Computed values

1. NbO on a SiGe(110) substrate: r²SCAN interface energy per unit area 0.34 J/m²
2. YRh2 on AlGaN2(0001): r²SCAN interface energy per unit area 0.92 J/m²
3. Y<sub>5</sub>Si<sub>3</sub> on a Si(111) substrate, with segregated Te: r²SCAN interface energy per unit area -0.21 J/m²
4. K on AlGaSb2(110): r²SCAN interface energy per unit area -0.62 J/m²